Calculated properties

r²SCAN+rVV10 predicts that trigonal MgAl₂C₂(0001) with a cubic Na₂S(111) overlayer has an ideal work of separation (W_sep) of 0.310 J/m2, a shortest interfacial contact distance of 2.90 Å and an interface dipole (ID) of -1.11 eV.
r²SCAN+rVV10 with HSE06 band edges predicts that Fm-3m Cu(111) on P63/mmc Al5C3N(0001) (remark: this method failed a lab check: a barrier's change between two metals on one substrate) has an electron barrier height of 0.760 eV and a hole barrier height of 1.54 eV.
r²SCAN+rVV10 gives Mg₂TeSe (space group R3m) a magnetic moment of 0.00 μB per atom.
DFT-r2SCAN gives cubic KY₃F₁₀ a G of 46 GPa and an E of 119 GPa.